Calculated properties

[HSE06 hybrid DFT] a Ge dangling bond (backed by two Si and one Ge) near the interface of SiO2 on relaxed Si0.5Ge0.5(001), 0.9 Å into the Si0.5Ge0.5 from interface 1, total charge 0, reaction: Ge-H + HF → Ge-F + H2 (remark: one path at one site in one model; not checked against measurements): energy of the initial state with respect to a lone neutral passivated site and a free HF molecule = -0.08 eV, transition-state energy ETS referenced to the isolated neutral passivated dangling bond and HF(g) = 1.82 eV, energy of the final state with respect to the neutral passivated site alone and a free HF molecule = 0.84 eV, ΔE of reaction, isolated reactants to isolated products = -0.16 eV
[r²SCAN+rVV10] near-interface Ga dangling bond with three N back-bonds at HfO2/GaN(0001), 0.7 Å into the GaN from interface 1, the Ga face, (0001), of GaN against HfO2, total charge 0, reaction: Ga-H + HF → Ga-F + H2 (remark: one path at one site in one model; not checked against measurements): energy of the initial state with respect to a lone neutral passivated site and a free HF molecule = -0.35 eV, transition-state energy ETS referenced to the isolated neutral passivated dangling bond and HF(g) = 0.32 eV, energy of the final state with respect to the neutral passivated site alone and a free HF molecule = -0.82 eV, ΔE of reaction, isolated reactants to isolated products = -1.14 eV
[RPBE] threefold-coordinated Ga with a dangling bond, bonded to two As and one O, near the interface of Al2O3 on the cation-terminated In0.5Ga0.5As(001) surface, 0.5 Å into the In0.5Ga0.5As from interface 1, the upper cation-terminated (001) face of In0.5Ga0.5As against Al2O3, total charge 0, reaction: Ga-H + HF → Ga-F + H2 (remark: one path at one site in one model; not checked against measurements): energy of the initial state with respect to a lone neutral passivated site and a free HF molecule = 0.05 eV, transition-state energy ETS referenced to the isolated neutral passivated dangling bond and HF(g) = 0.51 eV, energy of the final state with respect to the neutral passivated site alone and a free HF molecule = -0.48 eV, ΔE of reaction, isolated reactants to isolated products = -0.79 eV
[HISS] near-interface Ge dangling bond backed by three Ge, HfO2 on Ge(001), 0.7 Å into the Ge from interface 2, the lower (001) face of Ge against HfO2, total charge 0, reaction: Ge-H + HF → Ge-F + H2 (remark: one path at one site in one model; an end point may not be fully relaxed; the path dips below its start; not checked against measurements): energy of the initial state with respect to a lone neutral passivated site and a free HF molecule = -0.62 eV